Computed values

- FeRuSi4 (Pmma), 2 + 2 superlattice: DFT (PBEsol) reflectance at 589 nm 44.31 %, n at 589 nm 4.140, 589 nm extinction coefficient 1.820, n at 193 nm 2.322, 193 nm extinction coefficient 3.115